{"compound": "CrMn6O7", "space_group": "I-4m2, No. 119", "method": "r2SCAN meta-GGA", "formation enthalpy [eV per atom]": -1.85}
{"compound": "MnNdSiH", "space_group": "P4/nmm, No. 129", "method": "r2SCAN meta-GGA", "formation enthalpy [eV per atom]": -0.69}